We ran r2SCAN on tetragonal FrNaHgS<sub>2</sub> (space group No. 119) and found that its E<sub>f</sub> is -0.95 eV atom⁻¹.
When cubic Nb<sub>2</sub>CrMn (space group No. 225) is calculated with PBEsol, the bulk modulus K is 230 GPa.
When rhombohedral Hf<sub>2</sub>GaC (space group No. 166) (ε_[11-20] = +1.5%, uniaxial) is calculated with HISS, the volume per atom is 16.2 A^3/atom.
When rhombohedral HgCd<sub>4</sub>STe<sub>4</sub> (space group No. 160) (under biaxial strain of -0.8% in the (0001) plane) is calculated with r2SCAN, the lattice parameter a is 4.511 Å, the cell length c is 56.00 Å, the theoretical density is 6.022 g/cc, the average distance from each atom to its closest neighbor is 2.741 Å, the minimum first-shell distance around Hg is 2.809 Å and the longest center-to-vertex distance in the Hg coordination polyhedron is 2.821 Å.
We ran r2SCAN+D3(BJ) on tetragonal ZrTe (space group No. 129) (under biaxial strain of -2.4% in the (001) plane) (remark: doubtful) and found that its strain energy is 20.02 meV per atom.
We ran PBEsol on rhombohedral MgHgS<sub>2</sub> (space group No. 166) (at a pressure of 4 GPa) (remark: without LO-TO splitting) and found that its highest optical phonon frequency at Γ is 406 1/cm.
When VPd (space group P4/nmm) is calculated with HSE06, the volume per atom is 14.0 A^3/atom.
When trigonal RbZnSbCl<sub>6</sub> (space group No. 149) is calculated with PET-OMAD-S+D3(BJ) (machine-learned potential), the isotropic shear modulus μ (Hill approximation) is 4.60 GPa, the polycrystalline Young's modulus (Hill) is 12.70 GPa, the elastic stiffness constant C<sub>11</sub> is 35.81 GPa, the elastic stiffness constant C<sub>12</sub> is 26.84 GPa, the elastic stiffness constant C<sub>13</sub> is 16.51 GPa and the elastic stiffness constant C<sub>33</sub> is 13.45 GPa.
We ran r2SCAN on trigonal CsKHgF<sub>6</sub> (space group No. 156) and found that its min. optical phonon freq. at Γ (imag. as negative) is -111.6 1/cm.
When orthorhombic LaAg<sub>4</sub>In (space group No. 65) is calculated with r2SCAN, the E<sub>f</sub> is -0.27 eV atom⁻¹.
When tetragonal Pt<sub>2</sub>MgGa (space group No. 123) (lattice fixed to that of Pt<sub>2</sub>AgGa) is calculated with HISS+SOC, the calculated VBM–CBM gap is 0.00 eV.
When trigonal Ge<sub>3</sub>N<sub>4</sub> (space group No. 159) (under biaxial strain of +3.6% in the (11-20) plane) is calculated with PBEsol, the volume per atom is 13.0 A^3/atom.